Calculated properties

- Ga5InN6 (P2/m), on the lattice of Sc5InN6: PBEsol average nearest-neighbor distance ⟨d$_{NN}$⟩ 2.079 Å, mean bond length between the Ga site and its 6 nearest neighbours 2.247 Å